Simulation summary

With rev-vdW-DF2, we obtain for an adlayer of atomic F on Ru(0001) (1.02 nm² cell) a Φ(θ = 1.0 nm⁻²) of 5.42 eV, an average net Bader charge on each adsorbate at 1.0 nm^-2 of -0.64 e, a Φ(θ = 3.9 nm⁻²) of 5.86 eV, an average net Bader charge on each adsorbate at 3.9 nm^-2 of -0.63 e, a Φ(θ = 5.9 nm⁻²) of 6.26 eV and an average net Bader charge on each adsorbate at 5.9 nm^-2 of -0.62 e. With r²SCAN, we obtain for a free-standing wire, 0.83 nm across and running along [10-10], of WC (P-6m2, no. 187) (26-atom W<sub>13</sub>C<sub>13</sub> repeat unit) (remark: this method missed its lab check on elements' work functions; magnetic here, unlike the bulk, perhaps spuriously) a workfunction ϕ of 4.37 eV. Calculations on an isolated 0.67 nm thick (100) slab of NbP (I4<sub>1</sub>md, no. 109) (4 ML thick) with r²SCAN (remark: this method missed its lab check on elements' work functions) yield a workfunction ϕ of 4.75 eV. With r²SCAN, we obtain for an isolated 0.61 nm thick (111) slab of TiN (Fm-3m, no. 225) (5 atomic planes, top and bottom surfaces terminated by titanium) (remark: this method missed its lab check on elements' work functions; magnetic here, unlike the bulk, perhaps spuriously) a workfunction ϕ of 4.49 eV. Calculations on a full inhibitor layer of 1,2,4-triazole (bound by triazole → C2H2N3* + ½ H2) on pristine Cu(111) (1.48 nm² slab cell, inhibitor loading 5.4 molecules/nm²) with r2SCAN+rVV10 yield an electronic work function (eWF) of 5.89 eV. With r²SCAN, we obtain for an isolated 1.04 nm thick (100) slab of RuAl (Pm-3m, no. 221) (7-atomic-layer slab, Al termination on both surfaces, ordered Cl overlayer adsorbed on the upper one at a coverage of 5.6 atoms/nm²) (remark: this method missed its lab check on elements' work functions) an average work function of the top and bottom surfaces of 4.10 eV. With r²SCAN, we obtain for a free-standing wire, 0.6 nm across and running along [111], of Mo (Im-3m, no. 229) (5 atoms per unit cell) (remark: this method missed its lab check on elements' work functions) a workfunction ϕ of 4.12 eV. With r2SCAN+rVV10, we obtain for initially bare Pt(111), after adsorbing 1.2 O per nm² (0.80 nm² cell) (remark: r2SCAN+rVV10's magnetism here may be an artefact; this method missed its lab check on level shifts) a vacuum level relative to the Fermi level of 5.86 eV and a work function shift with respect to the unmodified surface of 0.07 eV. With r²SCAN, we obtain for a free-standing wire, 1.34 nm across and running along [110], of Nb (Im-3m, no. 229) (36 atoms per unit cell) (remark: this method missed its lab check on elements' work functions; magnetic here, unlike the bulk, perhaps spuriously) a workfunction ϕ of 3.71 eV. With rev-vdW-DF2//r2SCAN+rVV10, we obtain for bare Ni(110) (0.68 nm² cell) (remark: its electronic state is in doubt) a vacuum level relative to the Fermi level of 4.78 eV. Calculations on an adlayer of CH3O on N-terminated ε-TaN(10-11) (1.12 nm² cell) with rev-vdW-DF2 yield a Φ(θ = 0.9 nm⁻²) of 3.89 eV, an average net Bader charge on each adsorbate at 0.9 nm^-2 of -0.64 e, a Φ(θ = 1.8 nm⁻²) of 3.69 eV, an average net Bader charge on each adsorbate at 1.8 nm^-2 of -0.59 e, a Φ(θ = 3.6 nm⁻²) of 3.20 eV and an average net Bader charge on each adsorbate at 3.6 nm^-2 of -0.61 e. With r2SCAN+rVV10, we obtain for a pseudomorphic Ta overlayer on Rh(100) (film thickness of 2 monolayers) a vacuum level relative to the Fermi level of 5.16 eV, a shortest distance between the first layer and substrate Rh atoms of 2.80 Å, a Bader partial charge per atom in the first layer of 0.62 e, a magnitude of the Hirshfeld spin moment per top-layer atom of 0.00 Bohr magnetons and a surface-layer d-band centre with respect to the Fermi level of 1.16 eV. Calculations on an isolated 0.68 nm thick (110) slab of WSi<sub>2</sub> (I4/mmm, no. 139) (thickness: 3 atomic layers, adsorbate: Cl (ordered, top side only), coverage: 5.6 atoms/nm²) with RPBE on rescaled r2SCAN geometries (remark: this method missed its lab check on elements' work functions) yield an average work function of the top and bottom surfaces of 4.99 eV. With PBEsol on rescaled r2SCAN geometries, we obtain for a free-standing wire, 0.44 nm across and running along [110], of Ta (Im-3m, no. 229) (4 atoms per unit cell) (remark: this method missed its lab check on elements' work functions; run without spin, though it may be magnetic) a workfunction ϕ of 3.78 eV. Calculations on an adlayer of atomic N on Al-terminated Al3Ta(110) (1.4 nm² cell) with rev-vdW-DF2 (remark: the surface itself rearranges; at best metastable in rev-vdW-DF2; lies above a mixture of thinner and denser layers in rev-vdW-DF2; may be far too high, as forms that rebuild the surface were set aside) yield a Φ(θ = 8.6 nm⁻²) of 4.23 eV and a Φ(θ = 10.8 nm⁻²) of 4.45 eV. With GGA-PBEsol, we obtain for an isolated 1.84 nm thick (100) slab of CoAl (Pm-3m, no. 221) (13 atomic planes, top and bottom surfaces terminated by aluminum) (remark: this method missed its lab check on elements' work functions) a workfunction ϕ of 3.75 eV. With rev-vdW-DF2, we obtain for an adlayer of NO on Al/Ni-terminated NiAl(110) (0.94 nm² cell) (remark: the surface itself rearranges; lies above a mixture of thinner and denser layers in rev-vdW-DF2) a Φ(θ = 10.7 nm⁻²) of 6.36 eV and an average net Bader charge on each adsorbate at 10.7 nm^-2 of -1.04 e. With PBEsol on rescaled r2SCAN geometries, we obtain for a free-standing wire, 1 nm across and running along [010], of NiSi (Pnma, no. 62) (22-atom Ni<sub>11</sub>Si<sub>11</sub> repeat unit) (remark: this method missed its lab check on elements' work functions) a workfunction ϕ of 4.65 eV. With rev-vdW-DF2, we obtain for atomic Si overlayer on NiSi<sub>2</sub>(111), Si-terminated surface (surface cell area 1.15 nm²) a Φ(θ = 0.9 nm⁻²) of 4.89 eV, an average net Bader charge on each adsorbate at 0.9 nm^-2 of 0.14 e, a Φ(θ = 2.6 nm⁻²) of 5.08 eV, an average net Bader charge on each adsorbate at 2.6 nm^-2 of 0.17 e, a Φ(θ = 7.8 nm⁻²) of 4.73 eV and an average net Bader charge on each adsorbate at 7.8 nm^-2 of 0.07 e. Calculations on OH/Al<sub>3</sub>Sc(111), Al/Sc-terminated surface (surface cell area 1.16 nm²) with rev-vdW-DF2 (remark: the surface itself rearranges) yield a Φ(θ = 14.6 nm⁻²) of 2.74 eV. Calculations on a pseudomorphic Re overlayer on Nb(100) (film thickness of 2 monolayers) with r2SCAN+rVV10 yield a vacuum level relative to the Fermi level of 4.53 eV, a shortest distance between the first layer and substrate Nb atoms of 2.86 Å, a Bader partial charge per atom in the first layer of -0.39 e, a magnitude of the Hirshfeld spin moment per top-layer atom of 0.00 Bohr magnetons and a surface-layer d-band centre with respect to the Fermi level of -0.75 eV. Calculations on a pseudomorphic Pd overlayer on Au(111) (1 atomic layer) with r2SCAN+rVV10 yield a vacuum level relative to the Fermi level of 5.21 eV, a shortest distance between the first layer and substrate Au atoms of 2.78 Å, a Bader partial charge per atom in the first layer of -0.01 e, a magnitude of the Hirshfeld spin moment per top-layer atom of 0.00 Bohr magnetons and a surface-layer d-band centre with respect to the Fermi level of -1.51 eV. With rev-vdW-DF2, we obtain for atomic H adlayer on Si-terminated Mo<sub>5</sub>Si<sub>3</sub>(110) (surface cell area 1.01 nm²) a Φ(θ = 23.9 nm⁻²) of 4.53 eV and an average net Bader charge on each adsorbate at 23.9 nm^-2 of -0.41 e. Calculations on a pseudomorphic Pd overlayer on Re(0001) (film thickness of 3 monolayers) with r2SCAN+rVV10 yield a vacuum level relative to the Fermi level of 5.31 eV, a shortest distance between the first layer and substrate Re atoms of 2.71 Å, a Bader partial charge per atom in the first layer of -0.15 e, a magnitude of the Hirshfeld spin moment per top-layer atom of 0.29 Bohr magnetons and a surface-layer d-band centre with respect to the Fermi level of -1.83 eV.